First-principles data

1. TiTaRu₆ in P4/mmm, Ru-site Pd (next to 8 Ru and 4 Ti), 1/24 substitution: LDA (remark: doubtful: it includes the strain energy of another functional's geometry) substitutional energy -0.21 eV